monoclinic Sn₄S₃Se₅ [Cm], ordered Cm structure with 54% unlike-atom pairs | PET-OMat-S+D3(BJ) (machine-learned potential) | E_form: -0.43 eV atom⁻¹
orthorhombic GaRe₄Y₂GeC₂ [Amm2] | PET-OMat-S (machine-learned potential) | E_form: -0.28 eV atom⁻¹